Computed values

When a neutral vacant Pt site (Va_{Pt}) (site 1 of 4) in HfMoPt4Si6 in Pm (24-atom cell, from the pure elements) is calculated with DFT (LDA) (remark: doubtful: it includes the strain energy of another functional's geometry), the energy of formation is 3.19 eV.